Relaxed structures from a DFT study of Al on In's site near the interface of amorphous HfO2 on amorphous In3GaZn2O8

They can include metastable forms and reference structures, such as a clean host or a free molecule. Learned potentials proposed many of the starting structures, and made any amorphous part.

A periodic cell (AlGa10Hf40In29O160Zn20), relaxed in r2SCAN:
260
Lattice="11 0 0 0 11 0 0 0 26.6804" pbc="T T T"
O 8.117 1.243 0.016
In 1.777 9.099 0.209
O 4.165 5.682 0.356
O 4.199 0.236 0.648
Al 9.815 1.49 0.653
O 3.602 8.305 0.721
Ga 0.56 3.842 0.796
O 10.393 5.392 0.902
O 0.368 7.694 1.099
O 0.572 1.989 1.212
Zn 4.853 1.973 1.169
O 6.923 9.913 1.246
O 6.984 5.383 1.408
Zn 6.903 7.492 1.558
In 9.86 9.367 1.767
Zn 7.354 0.686 1.873
O 0.941 10.085 1.881
In 4.88 9.707 2.007
In 3.786 6.602 2.117
O 9.384 0.416 2.173
O 8.723 7.593 2.228
In 1.886 0.916 2.361
O 6.431 2.368 2.447
Zn 5.877 4.186 2.435
O 1.384 4.535 2.378
In 8.808 5.274 2.401
Ga 0.656 6.322 2.363
O 3.512 2.233 2.628
O 9.314 3.278 2.871
O 5.385 7.738 2.854
O 2.105 7.149 3.184
O 3.176 10.391 3.253
Zn 3.002 3.84 3.549
O 4.546 5.075 3.467
O 5.87 10.863 3.557
O 10.463 5.994 3.729
In 1.641 9.071 3.803
Zn 4.374 0.954 3.944
Zn 7.797 2.475 3.896
O 10.421 9.246 3.915
O 0.726 1.571 4.132
In 0.003 3.78 4.113
O 7.801 5.663 4.258
In 10.066 0.303 4.384
In 9.143 7.553 4.517
In 5.759 6.626 4.736
O 8.138 0.755 4.861
O 7.211 8.139 5.045
O 1.879 3.879 5.134
In 6.655 10.048 5.311
O 3.562 1.526 5.528
O 7.062 3.119 5.621
O 9.782 3.805 5.757
O 3.861 6.949 5.77
Ga 8.044 4.712 5.873
O 1.87 9.064 5.853
In 1.585 1.618 6.183
O 10.827 0.251 6.417
In 2.656 5.345 6.425
O 6.241 5.463 6.391
O 4.743 9.806 6.373
O 9.851 8.057 6.451
Ga 3.439 8.503 6.664
Ga 4.244 0.509 6.928
In 7.69 1.508 6.887
Zn 5.489 3.59 6.91
Zn 0.262 9.311 6.891
O 7.52 10.453 7.172
O 5.618 1.609 7.421
O 8.709 5.452 7.486
O 0.98 5.688 7.524
O 3.814 4.198 7.623
In 10.524 4.141 7.741
O 2.681 0.478 7.854
Ga 9.101 7.224 7.866
O 0.849 2.458 7.965
O 9.082 2.377 8.101
Zn 6.523 6.041 8.184
In 10.397 0.686 8.521
O 3.031 8.157 8.471
O 7.511 7.695 8.714
O 6.368 4.059 8.826
O 0.515 9.818 8.809
Zn 1.371 6.801 9.055
In 7.041 9.803 9.082
O 10.326 7.115 9.254
Zn 5.448 1.384 9.436
Zn 2.128 2.121 9.388
In 2.621 10.021 9.447
O 4.918 10.463 9.568
O 7.298 1.178 9.749
In 4.388 4.486 9.652
O 9.092 10.099 9.71
In 8.033 3.356 9.789
O 10.025 4.318 9.824
O 5.373 6.419 9.765
O 4.01 2.478 9.928
O 2.695 5.731 10.209
Ga 10.493 8.862 10.246
O 10.469 1.295 10.495
In 3.803 7.441 10.625
O 2.29 0.578 10.742
O 1.245 8 10.712
Ga 9.766 5.99 10.781
In 7.003 7.144 11.038
O 6.574 9.157 11.113
O 1.663 3.079 11.185
O 7.982 5.325 11.174
In 8.609 0.599 11.263
O 9.135 7.736 11.343
In 10.627 3.113 11.64
O 3.472 9.214 11.558
Ga 5.096 10.195 11.555
O 8.517 2.736 11.788
Zn 0.762 0.428 11.856
In 3.554 1.993 11.967
O 4.062 4.144 12.071
In 2.05 4.916 12.077
O 10.809 9.742 12.071
O 5.411 0.94 12.235
O 10.868 5.326 12.162
O 5.258 6.869 12.457
In 1.356 8.38 12.779
Zn 8.078 4.29 12.902
O 8.049 10.712 13.016
O 10.787 1.528 13.149
In 9.129 8.836 13.133
Ga 4.994 5.207 13.215
O 2.265 6.534 13.424
O 2.582 1.02 13.563
O 5.17 9.889 13.646
O 6.399 4.18 13.749
O 1.195 3.932 13.918
O 10.682 7.603 13.928
Zn 5.809 8.071 13.944
O 7.668 7.693 14.005
Hf 6.353 0.431 14.197
O 9.251 4.665 14.384
Hf 0.057 5.679 14.374
Zn 3.362 10.402 14.351
Zn 9.771 0.729 14.691
Hf 1.16 2.07 14.678
O 2.242 8.801 14.697
O 5.197 1.952 15.048
O 4.322 5.335 14.965
O 8.073 0.4 15.387
Hf 3.111 6.987 15.371
O 0.472 10.96 15.374
Zn 8.286 6.728 15.51
O 10.403 2.431 15.661
Hf 5.821 3.911 15.715
O 4.879 7.998 15.656
O 1.508 5.862 15.926
O 2.455 2.408 16.207
O 5.834 10.776 16.157
O 7.491 2.803 16.319
O 6.972 5.445 16.348
O 10.011 5.993 16.256
O 3.1 10.753 16.306
Hf 9.248 3.907 16.383
Hf 1.35 9.751 16.648
Hf 4.34 1.24 16.819
O 7.633 7.944 17.017
Hf 5.804 8.941 17.184
Hf 7.784 0.916 17.301
O 4.692 3.407 17.313
O 2.514 7.841 17.312
O 10.803 8.301 17.369
O 0.098 4.091 17.588
O 9.481 10.668 17.642
Hf 0.62 6.428 17.678
Hf 1.972 3.302 17.902
O 8.602 4.624 18.192
O 5.931 1.271 18.29
O 9.205 2.042 18.267
Hf 7.063 6.006 18.324
Hf 9.028 8.795 18.311
O 5.301 7.373 18.4
O 4.502 9.88 18.538
O 7.225 10.029 18.507
O 1.285 10.659 18.471
O 3.348 1.89 18.665
O 2.174 5.145 18.723
O 0.863 2.117 19.123
Hf 10.467 0.53 19.23
Hf 3.578 8.125 19.317
Hf 5.23 2.987 19.412
Hf 10.013 3.634 19.416
O 5.97 4.807 19.351
O 10.654 5.829 19.494
O 8.343 7.157 19.463
O 1.451 7.672 19.709
O 10.005 9.451 19.986
Hf 5.917 10.707 20.038
Hf 2.495 0.646 20.077
O 6.793 2.357 20.495
Hf 1.51 5.727 20.616
O 3.609 6.569 20.628
O 4.491 0.996 20.726
O 9.794 1.897 20.709
O 8.661 4.435 20.712
O 2.721 9.66 20.707
O 5.131 9.053 20.939
O 0.634 0.141 20.995
O 0.435 3.972 21.047
O 4.26 3.624 21.109
Hf 9.289 6.272 21.113
Hf 0.712 9.032 21.156
O 7.377 10.634 21.376
O 2.273 1.885 21.726
O 0.104 6.928 21.871
Hf 7.494 3.351 21.999
Hf 0.278 2.103 22.088
O 8.028 7.531 22.065
Hf 4.396 5.434 22.152
O 6.4 5.062 22.381
O 2.272 5.542 22.49
Hf 4.12 2.119 22.648
Hf 3.952 9.073 22.59
Hf 8.22 9.451 22.619
O 1.989 8.512 22.815
O 10.232 9.339 22.76
O 8.851 5.293 23.039
O 4.144 0.022 23.14
O 6.171 2.189 23.248
O 4.845 7.247 23.194
O 8.918 2.47 23.274
O 4.03 4.005 23.598
O 0.484 0.686 23.672
Hf 1.36 6.782 23.75
Hf 7.212 6.466 23.751
O 0.403 3.179 23.861
O 7.168 8.554 24.151
O 8.584 10.739 24.315
Hf 9.658 4.118 24.505
Hf 10.637 10.158 24.621
Hf 7.521 1.626 24.726
O 3.162 1.895 24.683
O 10.96 5.771 24.834
O 3.971 9.094 24.788
O 5.725 5.704 25.007
O 2.821 6.268 24.994
Hf 3.989 0.076 25.248
O 7.813 3.577 25.216
O 0.532 8.307 25.183
O 6.097 0.162 25.268
Hf 1.073 1.83 25.335
O 8.435 6.265 25.435
Hf 3.705 4.246 25.56
Hf 4.536 7.292 25.58
O 1.967 10.797 25.692
Hf 7.32 9.651 25.928
O 10.596 0.465 26.115
O 10.274 3.022 26.22
O 1.939 3.615 26.249
Hf 10.113 6.99 26.199
Zn 6.675 4.611 26.342
O 9.286 8.992 26.332
O 5.167 3.208 26.453
O 6.213 8.015 26.49

A periodic cell (AlGa10Hf40In29O160Zn20, charge -1, net moment 1 μB), relaxed in r2SCAN:
260
Lattice="11 0 0 0 11 0 0 0 26.6804" pbc="T T T"
In 1.749 9.084 0.21
O 4.159 5.655 0.337
O 4.934 0.063 0.56
Al 9.77 1.343 0.595
Ga 0.494 3.783 0.817
O 10.26 5.152 0.764
O 3.547 8.23 0.754
O 0.645 7.353 0.945
Zn 4.936 1.9 1.159
O 0.435 1.979 1.249
O 6.943 5.295 1.405
Zn 6.947 7.357 1.375
O 7.414 9.666 1.412
O 8.912 7.314 1.564
In 9.583 9.366 1.776
In 4.94 9.504 1.944
O 0.735 9.896 1.885
Zn 7.302 0.53 2.047
In 1.818 0.767 2.126
In 3.767 6.512 2.133
O 9.348 0.471 2.195
O 6.463 2.309 2.443
O 1.368 4.469 2.386
In 8.819 5.218 2.352
Ga 0.752 6.269 2.416
O 3.468 2.078 2.484
Zn 5.877 4.118 2.478
O 5.467 7.59 2.774
O 9.293 3.262 2.924
O 3.133 10.271 3.019
O 2.154 7.085 3.31
Zn 3.01 3.654 3.511
O 4.508 4.969 3.479
O 5.865 10.737 3.467
O 10.456 5.994 3.682
Zn 4.277 0.767 3.82
In 1.567 9.029 3.757
Zn 7.806 2.454 3.906
O 10.239 9.149 3.885
O 0.756 1.475 4.077
In 0.016 3.674 4.089
O 7.852 5.659 4.245
In 10.066 0.256 4.367
In 5.8 6.592 4.708
In 9.221 7.445 4.694
O 8.116 0.71 4.852
O 7.266 8.117 4.961
O 1.901 3.778 5.118
In 6.689 10.012 5.283
O 3.583 1.44 5.424
O 7.096 3.104 5.636
O 9.828 3.815 5.76
O 3.91 6.918 5.759
O 1.883 9.067 5.806
Ga 8.087 4.688 5.872
In 1.605 1.583 6.134
O 4.763 9.775 6.314
O 10.827 0.231 6.414
In 2.679 5.302 6.353
O 6.295 5.459 6.383
O 9.906 8.055 6.557
Ga 3.45 8.476 6.622
Ga 4.274 0.488 6.855
In 7.704 1.468 6.889
Zn 5.522 3.583 6.896
Zn 0.324 9.325 6.915
O 7.516 10.413 7.174
O 5.624 1.592 7.403
O 8.749 5.444 7.488
O 1.022 5.662 7.496
O 3.841 4.186 7.592
In 10.564 4.12 7.743
O 2.726 0.466 7.813
Ga 9.13 7.196 7.939
O 0.874 2.422 7.953
O 9.091 2.365 8.098
Zn 6.525 6.037 8.18
O 3.039 8.151 8.442
In 10.421 0.681 8.518
O 6.383 4.056 8.823
O 7.529 7.668 8.753
O 0.556 9.818 8.833
Zn 1.407 6.78 9.025
In 7.067 9.789 9.095
O 10.378 7.085 9.294
Zn 5.449 1.36 9.406
Zn 2.151 2.113 9.376
In 2.67 10.027 9.42
In 4.394 4.478 9.625
O 4.933 10.44 9.586
O 7.302 1.151 9.744
O 9.12 10.075 9.718
In 8.048 3.341 9.782
O 10.042 4.302 9.83
O 5.373 6.418 9.766
O 4.029 2.471 9.928
O 2.705 5.704 10.206
Ga 10.537 8.851 10.26
O 10.479 1.278 10.499
In 3.788 7.437 10.616
O 2.314 0.569 10.731
O 1.297 7.976 10.723
Ga 9.783 5.971 10.805
In 7.009 7.131 11.044
O 6.607 9.155 11.138
O 1.675 3.061 11.189
O 7.994 5.311 11.185
In 8.616 0.58 11.262
O 9.152 7.72 11.353
In 10.637 3.094 11.64
O 3.498 9.202 11.588
Ga 5.117 10.181 11.57
Zn 0.783 0.416 11.847
O 8.522 2.72 11.786
In 3.569 1.98 11.966
O 4.068 4.126 12.087
In 2.063 4.899 12.081
O 10.839 9.724 12.073
O 10.882 5.303 12.178
O 5.427 0.928 12.252
O 5.272 6.854 12.468
In 1.383 8.368 12.787
Zn 8.085 4.269 12.907
O 8.085 10.715 13.04
In 9.146 8.824 13.135
O 10.801 1.509 13.15
Ga 5.004 5.193 13.222
O 2.265 6.511 13.444
O 2.592 1.006 13.566
O 5.19 9.88 13.672
O 6.408 4.166 13.764
O 1.206 3.915 13.933
O 10.699 7.59 13.932
O 7.682 7.691 14.019
Zn 5.82 8.056 13.954
Hf 6.36 0.43 14.213
O 9.259 4.654 14.39
Hf 0.072 5.667 14.383
Zn 3.373 10.392 14.361
Zn 9.769 0.71 14.687
Hf 1.164 2.052 14.682
O 2.256 8.789 14.708
O 4.328 5.326 14.973
O 5.198 1.946 15.063
O 8.07 0.406 15.404
Hf 3.114 6.975 15.384
O 0.469 10.94 15.382
Zn 8.295 6.718 15.518
O 10.405 2.413 15.665
Hf 5.819 3.907 15.73
O 4.882 7.987 15.665
O 1.516 5.845 15.945
O 2.454 2.396 16.216
O 5.834 10.78 16.18
O 7.49 2.804 16.334
O 10.02 5.987 16.259
O 3.101 10.75 16.315
Hf 9.256 3.896 16.386
O 6.964 5.45 16.352
Hf 1.355 9.745 16.666
Hf 4.337 1.24 16.837
O 7.627 7.94 17.021
Hf 5.797 8.935 17.194
Hf 7.772 0.916 17.319
O 4.681 3.404 17.323
O 2.51 7.835 17.321
O 10.8 8.298 17.376
O 0.097 4.08 17.594
O 9.468 10.676 17.65
Hf 0.624 6.426 17.695
Hf 1.972 3.3 17.908
O 8.607 4.629 18.184
O 5.92 1.274 18.318
O 9.196 2.043 18.284
Hf 7.072 6.005 18.327
Hf 9.021 8.802 18.307
O 5.297 7.378 18.418
O 4.487 9.876 18.543
O 7.209 10.024 18.515
O 1.273 10.655 18.486
O 3.34 1.889 18.68
O 2.17 5.138 18.74
O 0.862 2.111 19.125
Hf 10.455 0.534 19.249
O 5.957 4.82 19.34
Hf 3.578 8.12 19.346
Hf 5.217 3.004 19.443
Hf 10.013 3.632 19.427
O 10.654 5.818 19.503
O 8.349 7.165 19.466
O 1.445 7.664 19.715
O 9.989 9.465 19.975
Hf 5.875 10.699 20.038
Hf 2.472 0.662 20.096
O 6.79 2.419 20.506
Hf 1.5 5.718 20.64
O 4.475 1.005 20.746
O 9.802 1.904 20.724
O 8.642 4.454 20.683
O 3.595 6.564 20.654
O 2.697 9.671 20.714
O 0.615 0.141 21.022
O 5.081 9.046 20.955
O 4.243 3.658 21.141
O 0.429 3.955 21.063
Hf 9.275 6.273 21.125
Hf 0.686 9.028 21.149
O 7.333 10.636 21.366
O 2.253 1.895 21.744
O 0.084 6.914 21.871
Hf 7.481 3.429 22.016
Hf 0.267 2.109 22.142
O 7.992 7.513 22.071
Hf 4.361 5.463 22.214
O 6.364 5.121 22.417
O 2.239 5.553 22.521
Hf 3.868 9.112 22.601
Hf 8.158 9.436 22.611
Hf 4.101 2.131 22.679
O 10.174 9.299 22.713
O 1.923 8.522 22.802
O 8.827 5.24 23.029
O 4.113 0.027 23.163
O 6.157 2.249 23.219
O 8.905 2.498 23.252
O 4.721 7.32 23.263
O 4.013 4.021 23.643
O 0.573 0.595 23.774
Hf 7.251 6.48 23.804
Hf 1.311 6.792 23.788
O 0.393 3.169 23.879
O 7.218 8.556 24.219
O 8.589 10.773 24.223
Hf 7.531 1.624 24.637
Hf 9.653 4.13 24.579
Hf 10.51 10.079 24.598
O 3.159 1.869 24.665
O 10.915 5.802 24.845
O 3.738 9.154 24.87
O 6.123 0.137 24.988
O 5.743 5.806 25.044
O 2.775 6.249 25.017
O 0.58 8.376 25.196
Hf 4.074 0.101 25.299
O 7.796 3.52 25.278
Hf 1.071 1.758 25.407
O 8.43 6.169 25.431
Hf 3.622 4.227 25.594
Hf 4.458 7.319 25.583
Hf 7.323 9.782 25.987
O 10.207 2.771 26.099
O 10.725 0.267 26.186
O 9.285 8.985 26.157
O 1.875 3.564 26.277
Zn 6.596 4.564 26.326
Hf 10.05 6.988 26.329
O 2.293 0.156 26.439
O 5.1 3.165 26.43
O 6.046 8.249 26.542
O 8.087 0.927 26.592

A periodic cell (AlGa10Hf40In29O160Zn20), relaxed in r2SCAN:
260
Lattice="11 0 0 0 11 0 0 0 26.6804" pbc="T T T"
In 1.751 9.119 0.199
O 4.157 5.691 0.35
O 4.926 0.093 0.573
Al 9.775 1.387 0.611
Ga 0.497 3.799 0.82
O 3.54 8.263 0.769
O 10.327 5.235 0.853
O 0.623 7.438 0.958
Zn 4.93 1.925 1.161
O 0.418 2.011 1.301
O 6.949 5.322 1.41
Zn 6.94 7.379 1.377
O 7.406 9.703 1.42
O 8.9 7.35 1.59
In 9.579 9.398 1.774
In 4.947 9.527 1.944
O 0.731 9.94 1.887
Zn 7.297 0.575 2.021
In 1.835 0.79 2.094
In 3.748 6.545 2.141
O 9.343 0.496 2.208
Zn 5.851 4.144 2.44
O 1.375 4.481 2.402
In 8.811 5.247 2.372
Ga 0.71 6.272 2.373
O 3.47 2.099 2.496
O 6.458 2.341 2.452
O 5.455 7.611 2.784
O 9.285 3.29 2.939
O 3.126 10.291 3.018
O 2.115 7.091 3.289
Zn 3.004 3.68 3.508
O 4.504 4.992 3.471
O 5.855 10.767 3.471
O 10.452 6.029 3.693
In 1.554 9.039 3.72
Zn 4.26 0.778 3.832
Zn 7.792 2.481 3.915
O 10.24 9.186 3.887
O 0.754 1.494 4.09
In 0.023 3.7 4.087
O 7.852 5.689 4.259
In 10.057 0.295 4.359
In 5.8 6.616 4.706
In 9.218 7.474 4.687
O 8.11 0.736 4.857
O 7.267 8.151 4.937
O 1.904 3.802 5.121
In 6.68 10.04 5.275
O 3.573 1.455 5.435
O 7.098 3.128 5.649
O 3.894 6.943 5.732
O 9.834 3.833 5.756
O 1.862 9.094 5.763
Ga 8.09 4.71 5.878
In 1.599 1.587 6.135
O 4.749 9.794 6.29
O 10.812 0.247 6.404
In 2.679 5.325 6.352
O 6.291 5.491 6.38
O 9.901 8.071 6.548
Ga 3.426 8.503 6.592
Ga 4.264 0.499 6.868
In 7.695 1.485 6.902
Zn 5.524 3.604 6.902
Zn 0.32 9.343 6.903
O 7.5 10.429 7.163
O 5.616 1.609 7.396
O 8.755 5.461 7.484
O 1.025 5.683 7.492
O 3.846 4.22 7.588
In 10.57 4.139 7.739
O 2.71 0.457 7.811
O 0.875 2.436 7.943
Ga 9.134 7.212 7.938
O 9.096 2.383 8.088
Zn 6.512 6.062 8.182
O 3.011 8.169 8.397
In 10.419 0.699 8.515
O 7.529 7.684 8.742
O 6.381 4.079 8.816
O 0.542 9.838 8.815
Zn 1.425 6.819 9.015
In 7.059 9.802 9.087
O 10.387 7.107 9.287
Zn 5.449 1.382 9.409
Zn 2.145 2.114 9.372
In 2.661 10.012 9.432
In 4.388 4.499 9.628
O 4.942 10.459 9.565
O 7.306 1.18 9.724
O 9.111 10.099 9.702
In 8.048 3.367 9.775
O 10.042 4.321 9.819
O 5.365 6.441 9.768
O 4.022 2.49 9.912
O 2.699 5.731 10.207
Ga 10.53 8.876 10.25
O 10.477 1.297 10.493
O 2.308 0.579 10.719
In 3.798 7.427 10.694
O 1.31 8.032 10.708
Ga 9.785 5.991 10.795
In 7.012 7.149 11.043
O 6.607 9.17 11.128
O 1.671 3.076 11.179
O 7.995 5.33 11.173
In 8.612 0.604 11.254
O 9.152 7.742 11.34
In 10.634 3.112 11.639
O 3.509 9.234 11.566
Ga 5.126 10.207 11.559
Zn 0.783 0.438 11.848
O 8.519 2.742 11.775
In 3.564 1.997 11.956
O 4.069 4.149 12.069
In 2.055 4.91 12.082
O 10.824 9.748 12.062
O 5.426 0.954 12.233
O 10.879 5.323 12.168
O 5.261 6.876 12.462
In 1.361 8.389 12.786
Zn 8.079 4.288 12.901
O 8.071 10.734 13.025
O 10.795 1.531 13.146
In 9.132 8.846 13.125
Ga 4.994 5.21 13.22
O 2.283 6.544 13.415
O 2.585 1.026 13.553
O 5.186 9.907 13.662
O 6.402 4.19 13.757
O 1.201 3.938 13.924
O 10.685 7.606 13.92
O 7.672 7.697 13.997
Zn 5.815 8.084 13.954
Hf 6.356 0.456 14.21
O 9.253 4.668 14.385
Hf 0.056 5.683 14.379
Zn 3.369 10.415 14.356
Zn 9.768 0.737 14.692
Hf 1.162 2.072 14.682
O 2.247 8.814 14.696
O 4.319 5.349 14.967
O 5.19 1.97 15.056
O 8.067 0.427 15.395
Hf 3.107 7.002 15.376
O 0.471 10.968 15.379
Zn 8.282 6.744 15.514
O 10.406 2.442 15.662
Hf 5.815 3.93 15.727
O 4.875 8.013 15.659
O 1.505 5.875 15.931
O 2.451 2.421 16.214
O 5.832 10.806 16.176
O 7.484 2.824 16.328
O 10.008 6.008 16.253
O 3.099 10.772 16.31
Hf 9.248 3.918 16.388
O 6.958 5.472 16.351
Hf 1.351 9.769 16.666
Hf 4.332 1.265 16.834
O 7.62 7.967 17.014
Hf 5.789 8.961 17.192
Hf 7.766 0.939 17.314
O 4.682 3.428 17.321
O 2.501 7.859 17.314
O 10.794 8.32 17.372
O 0.091 4.11 17.594
O 9.463 10.7 17.646
Hf 0.617 6.449 17.688
Hf 1.966 3.326 17.906
O 8.599 4.652 18.188
O 5.915 1.298 18.317
O 9.193 2.071 18.277
Hf 7.062 6.029 18.326
Hf 9.015 8.826 18.304
O 5.29 7.401 18.415
O 4.48 9.9 18.544
O 7.203 10.047 18.515
O 1.27 10.681 18.483
O 3.336 1.917 18.679
O 2.164 5.164 18.74
O 0.857 2.138 19.125
Hf 10.45 0.56 19.243
O 5.954 4.843 19.346
Hf 3.575 8.143 19.348
Hf 5.212 3.027 19.44
Hf 10.006 3.659 19.426
O 10.649 5.846 19.506
O 8.338 7.192 19.465
O 1.444 7.691 19.718
O 9.986 9.488 19.973
Hf 5.871 10.723 20.036
Hf 2.468 0.687 20.092
O 6.785 2.439 20.507
Hf 1.495 5.746 20.64
O 4.471 1.03 20.747
O 9.794 1.929 20.719
O 8.643 4.482 20.695
O 3.591 6.588 20.66
O 2.691 9.697 20.718
O 0.61 0.171 21.019
O 5.072 9.068 20.954
O 4.246 3.682 21.149
O 0.427 3.979 21.065
Hf 9.268 6.307 21.12
Hf 0.681 9.056 21.149
O 7.322 10.659 21.375
O 2.252 1.92 21.745
O 0.077 6.942 21.876
Hf 7.471 3.451 22.009
Hf 0.264 2.133 22.127
O 7.98 7.542 22.077
Hf 4.357 5.487 22.217
O 6.362 5.147 22.428
O 2.234 5.578 22.526
Hf 3.862 9.138 22.597
Hf 8.151 9.463 22.616
Hf 4.097 2.154 22.677
O 10.166 9.334 22.718
O 1.917 8.544 22.806
O 8.83 5.284 23.042
O 4.118 0.048 23.172
O 6.155 2.273 23.227
O 8.902 2.525 23.251
O 4.715 7.351 23.276
O 4.01 4.045 23.651
O 0.583 0.617 23.77
Hf 7.251 6.506 23.811
Hf 1.305 6.817 23.788
O 0.389 3.186 23.882
O 7.225 8.578 24.239
O 8.582 10.802 24.235
Hf 7.526 1.652 24.637
Hf 9.652 4.155 24.563
Hf 10.508 10.118 24.596
O 3.157 1.89 24.671
O 10.913 5.826 24.868
O 3.713 9.183 24.89
O 6.12 0.166 25.007
O 2.769 6.277 25.029
O 5.738 5.835 25.054
O 0.569 8.41 25.194
Hf 4.073 0.126 25.303
O 7.805 3.543 25.282
Hf 1.075 1.797 25.39
O 8.424 6.191 25.459
Hf 3.629 4.262 25.602
Hf 4.451 7.349 25.587
Hf 7.322 9.809 25.993
O 10.224 2.852 26.141
O 10.722 0.33 26.177
O 9.29 9.027 26.182
O 1.89 3.582 26.293
Zn 6.613 4.599 26.322
Hf 10.048 7.026 26.333
O 2.292 0.194 26.462
O 5.106 3.209 26.456
O 8.091 0.971 26.608
O 6.035 8.284 26.559
